DFT results

With r²SCAN+rVV10, we obtain for the reaction C4H7O* + H2 → butanal + H* at a full inhibitor layer of butanal (bound by butanal → C4H7O* + ½ H2; 5.6 per nm²) on bare TiN(100) (1.78 nm² cell) a Bader charge on the reacting O atom in the transition state of -1.25 e.

Calculations on HfCl4 adsorbed on a full inhibitor layer of (dimethylamino)trimethylsilane (bound by SiMe3(NMe2) + H* → SiC3H9* + C2H7N; 2.8 per nm²) on OH-terminated wurtzite ZnO(0001) with a bridging hydroxyl density of 5.6 nm⁻² (1.44 nm² supercell) with rev-vdW-DF2//r²SCAN+rVV10 (remark: not checked against measurements; it binds more strongly between the inhibitors; the polar slab has an unscreened field) yield a molecular adsorption energy, E(surface + molecule) − E(surface) − E(molecule) of -0.29 eV.

With r²SCAN+rVV10, we obtain for the reaction [C4H11O3Si]H* + Hf(NMe2)4 → [C4H11O3Si]Hf(NMe2)3* + HNMe2 (Hf(NMe2)4 = tetrakis(dimethylamido)hafnium) at a full inhibitor layer of butyltrihydroxysilane (bound by Si(nBu)(OH)3 → SiC4H11O3* + ½ H2; 5.1 per nm²) on bare ruthenium(0001) (1.57 nm² supercell) (remark: an unconfirmed saddle) a Bader charge on the reacting O atom in the transition state of -1.56 e, a Bader charge on the reacting H atom in the transition state of 0.54 e, a Bader charge on the reacting Hf atom in the transition state of 2.42 e and a Bader charge on the reacting N atom in the transition state of -1.26 e.

With transition-state theory on optB88-vdW//r²SCAN+rVV10, we obtain for the reaction C6H15Si* + H2 → C6H16Si + H* at a full inhibitor layer of butyl(dimethylamino)dimethylsilane (bound by SiMe2(nBu)(NMe2) + H* → SiC6H15* + C2H7N; 2.1 per nm²) on a-SiO₂ with an OH site density of 4.1 sites/nm² (supercell area 1.45 nm², p_gas = 10 Pa) (remark: r2SCAN+rVV10 missed its lab check on layers' densities and losses; one patch of a glass that a learned potential made; the slab has a lower form) an Arrhenius activation energy for reaction from the adsorbed state (250 °C) of 2.50 eV, a base-10 logarithm of the unimolecular rate constant from the adsorbed state in s⁻¹ at 250 °C of -12.8, a log10 kr (reverse reaction, kr in s⁻¹) at 250 °C of 0.8, a log10 of the first-order rate constant for desorption of the gaseous product in s⁻¹ at 250 °C of 11.5 and a log10 of the reactive sticking coefficient at 250 °C of -27.2.

With r²SCAN+rVV10, we obtain for the reaction SiMe3(NHSiMe3) → SiMe3* + NHSiMe3* (with one of the surface's OH pulled off it and onto the Si, so that the unit has no bond to the surface; SiMe3(NHSiMe3) = hexamethyldisilazane) on amorphous HfO2 with 6.7 OH per nm² (1.19 nm² cell) (remark: one patch of a glass that a learned potential made) a Bader charge on the reacting Hf atom in the transition state of 2.73 e, a Bader charge on the reacting O atom in the transition state of -1.43 e, a Bader charge on the reacting Si atom in the transition state of 2.97 e and a Bader charge on the reacting N atom in the transition state of -1.78 e.

With transition-state theory on r²SCAN+rVV10, we obtain for the reaction [C4H9S]* + Ru(tmm)(CO)3 → [C4H9S]Ru(tmm)(CO)2* + CO (Ru(tmm)(CO)3 = tricarbonyl(trimethylenemethane)ruthenium) at a full inhibitor layer of diethyl sulfide (bound by Et2S → C4H9S* + ½ H2; 2.7 per nm²) on bare copper(111) (supercell area 1.48 nm², p_gas = 10 Pa) (remark: not checked against measurements; an unconfirmed saddle; the separated products may be too high; with estimated vibrations) a lg(r_net / s⁻¹) per site, competing pathways excluded, T = 150 °C of -15.8, a lg(r_net / s⁻¹) per site, competing pathways excluded, T = 250 °C of -13.0 and a lg(r_net / s⁻¹) per site, competing pathways excluded, T = 350 °C of -11.1.

With transition-state theory on rev-vdW-DF2//r²SCAN+rVV10, we obtain for MoCl5 adsorbed on a full inhibitor layer of 1,2-ethanedithiol (bound by ethanedithiol → C2H5S2* + ½ H2; 3.4 per nm²), less one molecule per cell, on bare tungsten(110) (supercell area 1.48 nm², p_gas = 10 Pa) (remark: not checked against measurements; the inhibitors move aside, over an unknown barrier; with estimated vibrations) a log10 θeq of the intact molecule at 400 °C, neglecting reactions of 0.0.

With transition-state theory on HSE06-D3(BJ)//r²SCAN+rVV10, we obtain for the reaction N-H* + Hf(NMe2)4 → N-Hf(NMe2)3* + HNMe2 (Hf(NMe2)4 = tetrakis(dimethylamido)hafnium) at a full inhibitor layer of (3-aminopropyl)triethoxysilane (bound by APTES → SiC9H22NO3* + H*; 1.7 per nm²), less one molecule per cell, on amorphous Si3N4 with 4.3 NH2 and 4.3 NH per nm² (1.16 nm² cell, gas at 10 Pa) (remark: not checked against measurements; its edge-sharing tetrahedra may be unusually reactive; one patch of a glass that a learned potential made; the slab has a lower form; with estimated vibrations) an Arrhenius activation energy for reaction from the adsorbed state (250 °C) of 0.27 eV, a base-10 logarithm of the unimolecular rate constant from the adsorbed state in s⁻¹ at 250 °C of 10.5, a log10 kr (reverse reaction, kr in s⁻¹) at 250 °C of 10.4 and a log10 of the reactive sticking coefficient at 250 °C of -5.4.

With transition-state theory on rev-vdW-DF2//r²SCAN+rVV10, we obtain for the reaction MoCl5 → MoCl4* + Cl* (opening one of the surface's Si-Ge bonds) on Si₀.₅Ge₀.₅(100) surface in which each Si–Ge dimer has OH on Si and H on Ge, with the OH alternating between the two sides of the row (supercell area 1.22 nm², p_gas = 10 Pa) (remark: this method missed its lab check on sticking probabilities; one random arrangement of the alloy; with estimated vibrations) a base-10 logarithm of the unimolecular rate constant from the adsorbed state in s⁻¹ at 250 °C of 2.3.

Calculations on the reaction F* + MoCl5 → Cl* + MoFCl4 on Al₂O₃ (amorphous, 7.2 surface F per nm²) (supercell area 1.11 nm², p_gas = 10 Pa) with transition-state theory on r²SCAN+rVV10 (remark: not checked against measurements; one patch of a glass that a learned potential made; other bonds change too; the slab has a lower form; with estimated vibrations) yield an Ea,des of the gaseous product at 250 °C (Arrhenius) of 2.73 eV, a log10 A (s⁻¹) for desorption of the gaseous product at 250 °C of 17.1 and a log10 of the first-order rate constant for desorption of the gaseous product in s⁻¹ at 250 °C of -9.2.

With optB88-vdW//r²SCAN+rVV10, we obtain for the reaction MoO2Cl2 → MoOCl2* + O* at a full inhibitor layer of pinacolborane (bound by HBpin → BC6H12O2* + ½ H2; 2.6 per nm²) on bare molybdenum(110) (1.54 nm² supercell) (remark: not checked against measurements; other bonds change too) an energy change of reaction from isolated reactants to adsorbed products of -3.55 eV.